Zn6ScY (P4/mmm, No. 123), Ag on the Zn site (AgZn) (next to 2 Sc, 2 Y and 10 Zn), 1 of 24 replaced
functional: HISS
electronic density of states near the Fermi level (within about 0.4 eV): 0.227 states/eV per atom

Ta3V7Ge6 (P-62m), neutral Ta-on-V antisite (5-fold site), 32-atom cell
functional: DFT (r2SCAN)
avg. 1NN radial relaxation around the defect (+ outward, − inward): 0.057 Å
maximum displacement of a host atom from its unrelaxed position: 0.094 Å

ordered Sr0.2Ca0.8S (C2/m, No. 12)
functional: hybrid DFT (HSE06)
mean atomic volume: 24.0 Å³/atom

GeTiTe3, I on the Te site (ITe) in a sheet, 1 of 24 replaced
functional: DFT (PBEsol)
electron work function: 4.48 eV

Sr2CuGe2O7 (P-421m), (100) surface, 12.4 Å film
functional: DFT (r2SCAN)
surface formation energy: 1.11 J/m²

Al5V (P6322, No. 182), (10-10) face, 4.2 Å thin film
functional: hybrid DFT (HSE06)
remark: doubtful: it includes the strain energy of another functional's geometry
surface formation energy: 1.45 J/m²

ZnCa5O6 (C2/m, No. 12), Bi on the Ca site (BiCa) (site 3 of 3), 1 of 20 replaced
functional: DFT (r2SCAN)
unit cell dimension a: 5.813 Å
b-axis length: 10.14 Å
cell parameter along the c axis: 5.809 Å
doped-site bond distance d_avg, averaged over the 6 nearest neighbours: 2.417 Å
relative change in volume per atom: 3.137 %

Nb3Pd2Al3 (P-62m)
functional: DFT (r2SCAN)
mean atomic volume: 16.9 Å³/atom

Cu2Ca4SO5 (C2/m, No. 12)
functional: MACE-MPA-0 (machine-learned potential)
mean atomic volume: 15.4 Å³/atom

MoMnGaC (P-3m1)
functional: PET-OMat-S (machine-learned potential)
remark: without LO-TO splitting
ω_max(Γ): 623 cm⁻¹

Ag2Se (Pnma, No. 62), (010) face, 9.6 Å thin film
functional: DFT (r2SCAN)
average nearest-neighbour interatomic distance: 2.672 Å
slab thickness between the outermost nuclei: 8.044 Å
shortest interatomic distance: 2.581 Å

Al3Ru4Ti (I4/mmm, No. 139)
functional: hybrid DFT (HSE06)
electronic density of states near the Fermi level (within about 0.4 eV): 0.545 states/eV per atom

FeNaO2 (Pc, No. 7), Sn on the Fe site (SnFe), 1 of 8 replaced
functional: hybrid DFT (HSE06)
calculated widest gap in the density of states around EF: 2.766 eV
calculated gap between the highest occupied and lowest unoccupied levels: 0.806 eV
cell spin magnetic moment: 4 Bohr magnetons
highest spin magnetic moment among all atomic sites: 3.895 Bohr magnetons

NiVGe (P21/m, No. 11), (010) face, 8.1 Å thin film
functional: hybrid DFT (HSE06)
electronic density of states near the Fermi level (within about 0.2 eV): 0.517 states/eV per atom

HfNbMn2 (Fm-3m), (110) surface, 4.3 Å film
functional: optB88-vdW
remark: doubtful: it includes the strain energy of another functional's geometry
surface formation energy: 2.40 J/m²

AuKS3 (C2/c, No. 15), (001) face, 6.9 Å thin film
functional: PET-OMat-S (machine-learned potential)
surface formation energy: 0.04 J/m²

GaBP2 (Pmc21, No. 26), As on the P site (AsP) (site 2 of 2), 1 of 16 replaced
functional: DFT (r2SCAN)
unit cell dimension a: 3.480 Å
b-axis length: 6.193 Å
cell parameter along the c axis: 5.841 Å
doped-site bond distance d_avg, averaged over the 2 nearest neighbours: 2.090 Å
relative change in volume per atom: 0.823 %

γ′-AlPt3, Be on the Al site (BeAl), 1 of 8 replaced
functional: DFT (PBEsol)
electronic density of states near the Fermi level (within about 0.4 eV): 0.613 states/eV per atom

RuTaBa2O6 (P4/mmm, No. 123)
functional: optB86b-vdW
electronic density of states near the Fermi level (within about 0.4 eV): 0.283 states/eV per atom
highest spin magnetic moment among all atomic sites: 0.000 Bohr magnetons

SnPb2S3 (Pmmn, No. 59), (110) face, 11.7 Å thin film
functional: DFT (r2SCAN)
electron affinity (EA): 3.42 eV

Pd6Fe2V (Fmmm, No. 69)
functional: BEEF-vdW
remark: doubtful
net magnetization: 0.59 μB per atom

Al2Rh2Ca (P4/mbm, No. 127), (100) face, 11.1 Å thin film
functional: r2SCAN+rVV10
remark: doubtful: it includes the strain energy of another functional's geometry
surface formation energy: 2.07 J/m²

ordered In0.2Ga0.8As0.6Sb0.4 (R3m, No. 160), (11-20) face, 8.4 Å thin film
functional: DFT (r2SCAN)
average nearest-neighbour interatomic distance: 2.518 Å
slab thickness between the outermost nuclei: 7.172 Å
shortest interatomic distance: 2.423 Å

SnPt2U (P63/mmc, No. 194), Ga on the Sn site (GaSn), 1 of 8 replaced
functional: optB86b-vdW+SOC
electronic density of states near the Fermi level (within about 0.4 eV): 1.603 states/eV per atom
cell spin magnetic moment: 6.299 Bohr magnetons
highest spin magnetic moment among all atomic sites: 0.888 Bohr magnetons
largest single-atom μ_orb (magnitude): 0.945 Bohr magnetons